Calculated properties

amorphous In-Ga-Zn oxide (In:Ga:Zn = 1:4:1), O atom (of a hydroxyl; neighbours Ga at 1.84 Å (which has 5 O), Zn at 1.93 Å (4 O); H at 0.993 Å; 0.99 Å from the defect) at interstitial H (charge +1; as a hydroxyl; nearest metals Zn at 2.5 Å, Ga at 2.5 Å, Ga at 2.6 Å, Zn at 2.6 Å and Ga at 2.7 Å)
functional: r²SCAN
remark: not checked against measurements; a learned potential made the glass; without the cell's charged background, about 0.2 eV higher per unit of positive charge; with the core hole its sign may differ
initial-state contribution to the O 1s binding energy shift from the average over O atoms in the defect-free film: 0.05 eV
initial-state ΔBE(O 1s) vs. the same atom without the defect: 0.89 eV

amorphous In-Ga oxide (In:Ga = 1:2), O atom (bonded to 2 In and 1 Ga; 3.05 Å from the defect) at an O vacancy (charge +2; the missing O was bonded to 2 In and 1 Ga; nearest metals Ga at 2.0 Å, In at 2.1 Å, In at 2.5 Å, In at 3.0 Å and In at 3.2 Å)
functional: r²SCAN
remark: not checked against measurements; a learned potential made the glass; without the cell's charged background, about 0.2 eV higher per unit of positive charge; with the core hole its sign may differ
initial-state contribution to the O 1s binding energy shift from the average over O atoms in the defect-free film: 0.09 eV
initial-state ΔBE(O 1s) vs. the same atom without the defect: 0.30 eV

amorphous ternary oxide containing indium and zinc in a mole ratio of 1 to 2, O atom (bonded to 1 In and 3 Zn; 2.46 Å from the defect) at an O vacancy (charge +2; the missing O was bonded to 4 Zn; nearest metals Zn at 2.0 Å, Zn at 2.4 Å, Zn at 2.8 Å, Zn at 2.8 Å and Zn at 3.1 Å)
functional: r²SCAN
remark: not checked against measurements; a learned potential made the glass; includes a lasting rearrangement of the glass; without the cell's charged background, about 0.2 eV higher per unit of positive charge; with the core hole its sign may differ
initial-state contribution to the O 1s binding energy shift from the average over O atoms in the defect-free film: 0.08 eV
initial-state ΔBE(O 1s) vs. the same atom without the defect: 0.45 eV

amorphous ternary oxide containing indium and zinc in a mole ratio of 2 to 1, O atom (bonded to 3 In; 3.65 Å from the defect) at an O vacancy holding one H (charge -1; as H on metal; the missing O was bonded to 3 In and 1 Zn; nearest metals In at 1.9 Å, In at 2.1 Å, In at 2.6 Å, Zn at 2.7 Å and In at 2.9 Å)
functional: r²SCAN
remark: not checked against measurements; a learned potential made the glass; it may ionize in a larger cell; metals trap two of the electrons, and in HSE06 such forms are almost never as stable as charge +1; without the cell's charged background, about 0.2 eV higher per unit of positive charge; with the core hole its sign may differ
initial-state contribution to the O 1s binding energy shift from the average over O atoms in the defect-free film: -0.19 eV
initial-state ΔBE(O 1s) vs. the same atom without the defect: 0.00 eV

amorphous ternary oxide containing gallium and zinc in a mole ratio of 5 to 1, O atom (bonded to 2 Ga and 1 Zn; 3.21 Å from the defect) (the lower in shift of 2 such) at an O vacancy holding one H (charge -1; as H on metal; the missing O was bonded to 3 Ga; nearest metals Ga at 1.6 Å, Ga at 1.7 Å, Ga at 2.1 Å, Ga at 3.2 Å and Ga at 3.6 Å)
functional: r²SCAN
remark: not checked against measurements; a learned potential made the glass; metals trap two of the electrons; without the cell's charged background, about 0.2 eV higher per unit of positive charge; with the core hole its sign may differ
initial-state contribution to the O 1s binding energy shift from the average over O atoms in the defect-free film: -0.63 eV
initial-state ΔBE(O 1s) vs. the same atom without the defect: 0.04 eV

amorphous In-Ga oxide (In:Ga = 2:1), O atom (bonded to 2 In and 1 Ga; 3.08 Å from the defect) at interstitial H (charge -1; as a hydroxyl; nearest metals Ga at 2.4 Å, In at 2.6 Å, Ga at 2.8 Å, In at 3.0 Å and In at 3.1 Å)
functional: r²SCAN
remark: not checked against measurements; a learned potential made the glass; metals trap two of the electrons, and in HSE06 such forms are almost never as stable as charge +1; without the cell's charged background, about 0.2 eV higher per unit of positive charge; with the core hole its sign may differ
initial-state contribution to the O 1s binding energy shift from the average over O atoms in the defect-free film: -0.69 eV
initial-state ΔBE(O 1s) vs. the same atom without the defect: -0.09 eV

amorphous In-Zn oxide (In:Zn = 1:3), O atom (of a hydroxyl; neighbours Zn at 2.04 Å (which has 4 O), Zn at 2.07 Å (4 O), In at 2.31 Å (6 O); H at 1.005 Å; 1.01 Å from the defect) at interstitial H (charge +1; as a hydroxyl; nearest metals Zn at 2.2 Å, Zn at 2.5 Å, In at 2.7 Å, In at 2.8 Å and Zn at 2.8 Å)
functional: r²SCAN
remark: not checked against measurements; a learned potential made the glass; without the cell's charged background, about 0.2 eV higher per unit of positive charge; with the core hole its sign may differ
initial-state contribution to the O 1s binding energy shift from the average over O atoms in the defect-free film: 0.89 eV
initial-state ΔBE(O 1s) vs. the same atom without the defect: 1.11 eV

amorphous ternary oxide containing indium and gallium in a mole ratio of 1 to 1, O atom (bonded to 3 In and 1 Ga; to 2 In and 1 Ga without the defect; 2.12 Å from the defect) at an O vacancy (charge +2; the missing O was bonded to 4 In; nearest metals In at 2.1 Å, In at 2.2 Å, In at 2.2 Å, In at 2.2 Å and Ga at 3.4 Å)
functional: r²SCAN
remark: not checked against measurements; a learned potential made the glass; without the cell's charged background, about 0.2 eV higher per unit of positive charge; with the core hole its sign may differ
initial-state contribution to the O 1s binding energy shift from the average over O atoms in the defect-free film: 0.02 eV
initial-state ΔBE(O 1s) vs. the same atom without the defect: 0.86 eV

amorphous form of InGaZnO4, O atom (bonded to 2 In and 1 Ga; 2.79 Å from the defect) at an O vacancy holding one H (charge -1; as H on metal; the missing O was bonded to 2 Ga and 1 Zn; nearest metals Ga at 1.5 Å, Ga at 1.5 Å, Zn at 2.0 Å, Zn at 3.8 Å and In at 3.8 Å)
functional: r²SCAN
remark: not checked against measurements; a learned potential made the glass; metals trap two of the electrons, and in HSE06 such forms are almost never as stable as charge +1; without the cell's charged background, about 0.2 eV higher per unit of positive charge; with the core hole its sign may differ
initial-state contribution to the O 1s binding energy shift from the average over O atoms in the defect-free film: -0.35 eV
initial-state ΔBE(O 1s) vs. the same atom without the defect: -0.23 eV

amorphous ternary oxide containing gallium and zinc in a mole ratio of 1 to 1, O atom (bonded to 1 Ga and 3 Zn; 2.89 Å from the defect) at interstitial H (charge -1; as H on metal; nearest metals Zn at 1.6 Å, Zn at 2.0 Å, Zn at 3.2 Å, Ga at 3.2 Å and Zn at 3.5 Å)
functional: r²SCAN
remark: not checked against measurements; a learned potential made the glass; usually not the lowest form at this charge; without the cell's charged background, about 0.2 eV higher per unit of positive charge; with the core hole its sign may differ
initial-state contribution to the O 1s binding energy shift from the average over O atoms in the defect-free film: 0.35 eV
initial-state ΔBE(O 1s) vs. the same atom without the defect: -0.30 eV

amorphous Ga-Zn oxide (Ga:Zn = 1:5), O atom (bonded to 4 Zn; 2.59 Å from the defect) at an O vacancy holding one H (charge -1; as H on metal; the missing O was bonded to 2 Ga and 1 Zn; nearest metals Ga at 1.4 Å, Ga at 1.6 Å, Zn at 1.7 Å, Zn at 3.2 Å and Zn at 3.3 Å)
functional: r²SCAN
remark: not checked against measurements; a learned potential made the glass; it may ionize in a larger cell; metals trap two of the electrons, and in HSE06 such forms are almost never as stable as charge +1; without the cell's charged background, about 0.2 eV higher per unit of positive charge; with the core hole its sign may differ
initial-state contribution to the O 1s binding energy shift from the average over O atoms in the defect-free film: -0.02 eV
initial-state ΔBE(O 1s) vs. the same atom without the defect: -0.12 eV

amorphous In-Ga-Zn-O (In:Ga:Zn = 4:1:1), O atom (bonded to 2 In and 1 Ga; 3.93 Å from the defect) at an O vacancy (charge 0; the missing O was bonded to 2 In and 1 Ga; nearest metals In at 1.3 Å, In at 1.9 Å, Ga at 2.6 Å, Zn at 3.1 Å and In at 3.9 Å)
functional: r²SCAN
remark: not checked against measurements; a learned potential made the glass; with the core hole its sign may differ
initial-state contribution to the O 1s binding energy shift from the average over O atoms in the defect-free film: -0.09 eV
initial-state ΔBE(O 1s) vs. the same atom without the defect: -0.09 eV

amorphous In-Ga oxide (In:Ga = 1:5), O atom (bonded to 1 In and 2 Ga; 3.34 Å from the defect) at interstitial H (charge +1; as a hydroxyl; nearest metals Ga at 2.4 Å, Ga at 2.6 Å, Ga at 2.9 Å, Ga at 2.9 Å and In at 3.1 Å)
functional: r²SCAN
remark: not checked against measurements; a learned potential made the glass; includes a lasting rearrangement of the glass; without the cell's charged background, about 0.2 eV higher per unit of positive charge; with the core hole its sign may differ
initial-state contribution to the O 1s binding energy shift from the average over O atoms in the defect-free film: -0.02 eV
initial-state ΔBE(O 1s) vs. the same atom without the defect: -0.21 eV

amorphous In-Ga-Zn-O (In:Ga:Zn = 3:1:1), O atom (bonded to 3 In; 3.17 Å from the defect) at an O vacancy (charge 0; the missing O was bonded to 2 In and 2 Zn; nearest metals Zn at 1.4 Å, Zn at 1.5 Å, In at 2.4 Å, In at 2.6 Å and Zn at 3.6 Å)
functional: r²SCAN
remark: not checked against measurements; a learned potential made the glass; with the core hole its sign may differ
initial-state contribution to the O 1s binding energy shift from the average over O atoms in the defect-free film: -0.25 eV
initial-state ΔBE(O 1s) vs. the same atom without the defect: 0.09 eV

amorphous Ga-Zn oxide (Ga:Zn = 1:2), O atom (neighbours Zn at 1.97 Å (which has 4 O), Zn at 1.97 Å (4 O), Zn at 1.98 Å (4 O), Zn at 2.25 Å (4 O); 2.31 Å from the defect) at an O vacancy (charge 0; the missing O was bonded to 4 Zn; nearest metals Zn at 1.7 Å, Zn at 1.8 Å, Zn at 2.0 Å, Zn at 3.1 Å and Zn at 3.3 Å)
functional: r²SCAN
remark: not checked against measurements; a learned potential made the glass; with the core hole its sign may differ
initial-state contribution to the O 1s binding energy shift from the average over O atoms in the defect-free film: -0.24 eV
initial-state ΔBE(O 1s) vs. the same atom without the defect: 0.54 eV

amorphous In-Ga-Zn-O (In:Ga:Zn = 10:1:1), O atom (bonded to 3 In; 2.82 Å from the defect) at an O vacancy (charge +2; the missing O was bonded to 3 In and 1 Ga; nearest metals Ga at 2.2 Å, In at 2.3 Å, In at 2.8 Å and Ga at 3.9 Å)
functional: r²SCAN
remark: not checked against measurements; a learned potential made the glass; includes a lasting rearrangement of the glass; without the cell's charged background, about 0.2 eV higher per unit of positive charge; with the core hole its sign may differ
initial-state contribution to the O 1s binding energy shift from the average over O atoms in the defect-free film: -0.29 eV
initial-state ΔBE(O 1s) vs. the same atom without the defect: 0.16 eV

amorphous ternary oxide containing indium and zinc in a mole ratio of 1 to 1, O atom (bonded to 1 In and 3 Zn; 3.14 Å from the defect) at an O vacancy (charge 0; the missing O was bonded to 3 In and 1 Zn; nearest metals Zn at 1.6 Å, In at 2.0 Å, In at 2.0 Å, In at 2.9 Å and In at 3.1 Å)
functional: r²SCAN
remark: not checked against measurements; a learned potential made the glass; with the core hole its sign may differ
initial-state contribution to the O 1s binding energy shift from the average over O atoms in the defect-free film: 0.69 eV
initial-state ΔBE(O 1s) vs. the same atom without the defect: -0.06 eV

amorphous form of In2O3, O atom (bonded to 4 In; 3.06 Å from the defect) at an O vacancy (charge +2; the missing O was bonded to 3 In; nearest metals In at 2.3 Å, In at 2.3 Å, In at 2.6 Å, In at 3.0 Å and In at 3.5 Å)
functional: r²SCAN
remark: not checked against measurements; a learned potential made the glass; includes a lasting rearrangement of the glass; without the cell's charged background, about 0.2 eV higher per unit of positive charge; with the core hole its sign may differ
initial-state contribution to the O 1s binding energy shift from the average over O atoms in the defect-free film: 0.05 eV
initial-state ΔBE(O 1s) vs. the same atom without the defect: 0.05 eV

amorphous ternary oxide containing indium and gallium in a mole ratio of 3 to 1, O atom (bonded to 2 In and 1 Ga; 3.52 Å from the defect) at interstitial H (charge -1; as H on metal; nearest metals Ga at 1.6 Å, In at 2.4 Å, In at 3.1 Å, In at 3.3 Å and Ga at 3.6 Å)
functional: r²SCAN
remark: not checked against measurements; a learned potential made the glass; usually not the lowest form at this charge; includes a lasting rearrangement of the glass; without the cell's charged background, about 0.2 eV higher per unit of positive charge; with the core hole its sign may differ
initial-state contribution to the O 1s binding energy shift from the average over O atoms in the defect-free film: -0.09 eV
initial-state ΔBE(O 1s) vs. the same atom without the defect: -0.04 eV